DFT results

DFT (r2SCAN) gives Zn2InSb2 [P-3m1] a lattice constant a of 4.363 Å, a lattice constant c of 7.587 Å, a density of 6.492 g/cm³, a mean distance to the nearest neighbour of 2.814 Å and a shortest distance between two atoms of 2.730 Å.
DFT-PBEsol gives a neutral C monovacancy (V_{C}) (3-fold site) in K3CuC4N4 [R3c] (48-atom host supercell) a net spin moment of the cell of 2 μB and a largest spin moment on one atom of 1.141 μB.